When interstitial W in 4H-SiC (space group P63mc) is calculated with r2SCAN (remark: the spin is unsure; a lower state may be missing), the local moment on the W atom (charge +1, in its PAW sphere) is 0.57 μB.
We ran r2SCAN+rVV10 on interstitial W in ZnTe (space group F-43m) (remark: the spin is unsure; a lower state may be missing) and found that its local moment on the W atom (charge +1, in its PAW sphere) is 0.80 μB.
When W substituting for Sc in ScAl7N8 (space group Cm, no. 8) (alloy with an ordered atomic arrangement) is calculated with r2SCAN (remark: the spin is unsure), the local moment on the W atom (charge 0, in its PAW sphere) is 1.94 μB.
We ran r2SCAN on a W interstitial in α-AlF3 (remark: the spin is unsure; a lower state may be missing; this charge state isn't settled) and found that its local moment on the W atom (charge +5, in its PAW sphere) is 0.90 μB, its local moment on the W atom (charge +4, in its PAW sphere) is 1.78 μB, its local moment on the W atom (charge +3, in its PAW sphere) is 2.66 μB, its local moment on the W atom (charge +2, in its PAW sphere) is 1.83 μB, its local moment on the W atom (charge +1, in its PAW sphere) is 0.90 μB and its local moment on the W atom (charge 0, in its PAW sphere) is 1.76 μB.
We ran r2SCAN on interstitial W in Pb2ZrTiO6 (space group R3m) (remark: the spin is unsure; a lower state may be missing) and found that its local moment on the W atom (charge +2, in its PAW sphere) is 2.40 μB, its local moment on the W atom (charge +1, in its PAW sphere) is 2.04 μB, its local moment on the W atom (charge 0, in its PAW sphere) is 1.59 μB and its local moment on the W atom (charge -1, in its PAW sphere) is 0.90 μB.